Calculated properties

formula & space group & case & functional & remark & result \\
\hline
amorphous mixed oxide of indium, gallium and zinc in the atomic proportions 4:1:1 & - & O atom (bonded to 3 In and 1 Zn; 2.44 Å from the defect) at an O vacancy (charge +2; the missing O was bonded to 3 In and 1 Zn; nearest metals In at 2.4 Å, In at 2.6 Å, Zn at 2.6 Å, In at 2.7 Å and In at 3.3 Å) & r²SCAN & not checked against measurements; a learned potential made the glass; without the cell's charged background, about 0.2 eV higher per unit of positive charge; with the core hole its sign may differ & initial-state contribution to the O 1s binding energy shift from the average over O atoms in the defect-free film 0.53 eV; O 1s binding energy shift without final-state effects, relative to the same atom in the absence of the defect 0.48 eV \\
Al-substituted SiGe (F-43m, 1.56% Al occupancy on the Si site, 3.7×10²⁰ cm⁻³) & - & ordered alloy, periodically repeated neutral dopants, lattice constants fixed at the undoped r2SCAN values, no SOC & r²SCAN & not checked against measurements & hole–dopant scattering potential (rms matrix element × cell volume) for states 0.49 Å⁻¹ apart and 0.26 eV from the band edge 49 eV Å³ \\
one Al adatom on free-standing monolayer 1H-MoS$_2$ with two S vacancies, one per face at the closest possible separation, under 2% biaxial tensile strain & - & - & RPBE on r2SCAN+rVV10 geometries & not checked against measurements; a trap on the path costs more to leave & penetration barrier through the sheet from the landing site 1.85 eV \\
clean W(100) surface & - & one impact of a neutral 15 eV He atom, incident along the normal, on a line that passes 1.29 Å from W at the top and 1.64 Å from W at the top, slab at 0 K, at the moment of the greatest force on the projectile & RPBE on r2SCAN geometries & not checked against measurements; one trajectory, not a mean & potential energy V (zero for the slab at rest with the projectile far away) 11.91 eV \\
amorphous Ta$_2$O$_5$ with 4.7×10¹⁴ OH/cm² & - & reaction Ru(tmm)(CO)3 → Ru(tmm)(CO)2* + CO (Ru(tmm)(CO)3 = tricarbonyl(trimethylenemethane)ruthenium) at a full inhibitor layer of trimethoxy(propyl)silane (bound by Si(nPr)(OMe)3 + H* → SiC5H13O2* + CH4O; 1.6 per nm²), lateral cell area 1.27 nm², under 10 Pa of gas & transition-state theory on HSE06-D3(BJ)//r2SCAN+rVV10 & not checked against measurements; one patch of a glass that a learned potential made; the slab has a lower form; with estimated vibrations & Arrhenius activation energy for desorption of the gaseous product at 250 °C 0.26 eV; log10 k$_{des}$ (k$_{des}$ in s⁻¹) for the gaseous product at 250 °C 11.8 \\
GeSi3 & P-4m2 & Re on Si's site, an ordered alloy, on the 1c site with 4 Si neighbours at a mean 2.36 Å & r2SCAN with HSE06 band edges & such peaks were too low in GaN; this method missed its lab check on levels & emission peak energy for radiative electron capture in charge state 0 0.52 eV \\
gas-phase ion-pair dissociation e⁻ + IO$_2$ → IO⁺ + O⁻ + e⁻ & - & - & B2GP-PLYP-D3(BJ)//ωB97X-D3(BJ) & not checked against measurements & E$_{th}$ (thermochemical, 0 K) 10.71 eV \\
NiSi(111) slab with one Sb atom substituted at the Si site 4.9 Å below its Ni/Si-terminated surface & - & c > a > b cell setting & RPBE on rescaled rev-vdW-DF2 geometries & the same calculation in rev-vdW-DF2 missed its lab check on pure metals & Sb-on-Si defect formation energy E$_f$ (chemical potentials: gas-phase SbH$_3$ − 3/2 H$_2$ for Sb, elemental solid for Si) 0.43 eV \\
zincite (ZnO) & - & P$_{Zn}$, charge +3, atom: Zn with 4 O at 1.92 to 2.26 Å, 3.3 Å from the defect & PBEsol ΔSCF on r2SCAN geometries & such values missed their lab check, which had only other elements & Zn 2p binding energy shift with respect to the pristine bulk 1.53 eV \\
Y-substituted wurtzite Al$_{0.67}$Sc$_{0.33}$N (8.33% cation-site substitution) & - & (0001) layer, -2% biaxial strain, one quasi-random Al$_{28}$Sc$_{16}$Y$_4$N$_{48}$ structure, lowest polarization-inversion path found with no constraint on the path, 48 formula units & r²SCAN & not checked against measurements & energy barrier for polarization reversal 69.5 meV per formula unit \\
reaction HI* + O* → OH* + I* on Mo(111) & - & - & rev-vdW-DF2 & this method missed its lab check & activation barrier from reactants adsorbed at infinite separation 0.33 eV \\
tetragonal (P42/nmc) ZrO2 with Al on 6.25% of the cation sites, Gd on 6.25% of the cation sites and compensating vacancies on 3.12% of the O sites & - & stress-free, one quasi-random Zr28Al2Gd2O62 cell & GGA-PBEsol & the same calculation in r2SCAN+rVV10 missed its lab check; a more distorted form of the stress-free polar phase is lower & ΔE relative to the polar Pca2_1 phase -58.8 meV per formula unit \\
clean Ru(0001) surface & - & surface Ru atom (bonded to 9 Ru, and to C of the adsorbate; level with the adsorbate-free surface's top heavy atom; one of 6 alike) beside reacted GaMe3 (split into CH3Ga (on Ru) and 2 × CH3 (on Ru)), θ = 0.99 nm⁻² & RPBE ΔSCF on r2SCAN+rVV10 geometries & its lab check passed, but had no case like this; other products may be lower & Fermi-referenced Ru 3d5/2 XPS binding energy calibrated to a single measured peak 279.79 eV; Ru 3d5/2 BE shift from the substrate signal -0.20 eV \\
dimerized Si(100)-(2×1) surface saturated with one Cl atom per dimer atom & - & reaction Cl* + Ge2H6 → H* + GeH2(GeH3)Cl, 1.18 nm² surface unit cell & rev-vdW-DF2//r2SCAN+rVV10 & r2SCAN+rVV10 missed its lab check on barriers & E$_a$ from the adsorbed state 1.42 eV; TS energy relative to separated reactants 1.19 eV \\
gaseous In(OAc)3 & - & name: tris(acetato)indium & binary-encounter-Bethe (BEB) theory on Hartree-Fock orbitals with an ωB97M-V threshold & not checked against measurements & total electron impact ionisation cross-section at 12 eV 0.184 Å²; total electron impact ionisation cross-section at 15 eV 1.17 Å²; total electron impact ionisation cross-section at 20 eV 4.98 Å²; total electron impact ionisation cross-section at 30 eV 12.3 Å²; total electron impact ionisation cross-section at 50 eV 19.9 Å²; total electron impact ionisation cross-section at 70 eV 22.6 Å² \\
gas-phase reaction TiI4 + H2 → TiHI3 + HI & - & - & ωB97M(2)//PBE0-D3(BJ) & not checked against measurements; the saddle lies below the separated products & one-step barrier height in enthalpy at 298 K with respect to the free reactants 185.0 kJ/mol \\
aqueous equilibrium [Zr(H2O)8]⁴⁺ ⇌ [Zr(OH)(H2O)6]³⁺ + H2O + H⁺ & - & - & ωB97M-V/SMD//B3LYP-D4 with 12 explicit outer waters & this method missed its lab check; the method's mean absolute error on like measurements is 1.6 log units; a structure keeps a stray imaginary mode & pKa (25 °C) -1.0; standard Gibbs free energy of reaction at 25 °C -6.0 kJ/mol \\
polar orthorhombic ZrO$_2$ (space group 29) with a cation-site Si fraction of 6.25% & - & unstressed, one Zr$_{30}$Si$_2$O$_{64}$ special quasi-random structure, single-domain, long axis labelled 1, positive 3 along the polarization relative to the fluorite parent phase & GGA-PBEsol & not checked against measurements; uncertain, as one strain is very soft & d33 -2.6 pm/V; d31 -4.1 pm/V; d32 -2.4 pm/V; d15 -9.4 pm/V; d24 12.2 pm/V \\
amorphous mixed oxide of indium, gallium and zinc in the atomic proportions 2:1:1 & - & O atom (bonded to 4 In at 2.11 to 2.32 Å), pristine structure from quench run 4 & r2SCAN with semicore states & such values missed their lab check; a learned potential made the glass & oxygen-17 quadrupolar coupling C_Q 3.93 MHz \\
a free-standing (111) film of 5 cation layers cut from monoclinic (P21/c) HfO2 & - & in-plane lattice relaxed, with areas as cut, bare & one-shot HSE06 on r2SCAN+rVV10 orbitals and geometries & not checked against measurements; the k-mesh can miss a band edge & average bulk-based EA of the two surfaces 2.33 eV \\
chd adsorbed on Si-terminated C49-TiSi2(021) (axes a < c < b) & - & chd: 1,3-cyclohexadiene & r2SCAN+rVV10//rev-vdW-DF2 & the same calculation in rev-vdW-DF2 missed its lab check & E$_{ads}$ (negative if bound) -1.58 eV; E$_f$ (vs. CH$_4$(g), H$_2$(g)) 5.82 eV \\
orthorhombic NiGe$_2$ & #64 & r2SCAN-relaxed structure, c < b < a & LAK + Boltzmann transport with a constant mean free path & not checked against measurements & [ρ(B) − ρ(0)]/ρ(0) (orbital, B ⊥ J, mean of three axes, Bλ = 100 T nm) 2.2 %; [ρ(B) − ρ(0)]/ρ(0) (orbital, B ⊥ J, mean of three axes, Bλ = 1000 T nm) 50 %; longitudinal orbital magnetoresistance Δρ/ρ at Bℓ = 100 T nm, averaged over three axes 0.82 %; longitudinal orbital magnetoresistance Δρ/ρ at Bℓ = 1000 T nm, averaged over three axes 14 % \\
amorphous mixed oxide of indium, gallium and zinc in the atomic proportions 1:2:1 & - & In atom (neighbours O at 2.07, 2.08, 2.28 and 2.40 Å; H at 1.81 Å; nearest metal Ga at 3.05 Å; 1.81 Å from the defect) at an O vacancy holding one H (charge +1; as H on metal; the missing O was bonded to 3 In and 1 Ga; nearest metals In at 1.9 Å, In at 2.5 Å, In at 2.6 Å, Ga at 2.7 Å and Zn at 3.0 Å) & HSE06 on r2SCAN geometries & such values missed their lab check, which had only other elements; a learned potential made the glass; includes a lasting rearrangement of the glass & C_Q(¹¹⁵In) 261 MHz; asymmetry parameter of the nuclear quadrupole interaction 0.18 \\
gas-phase dissociation MgH(OMe)⁺ → MgH⁺ + OCH3 & - & - & ωB97M-V//ωB97X-D3(BJ) & not checked against measurements & dissociation energy D_0 1.91 eV \\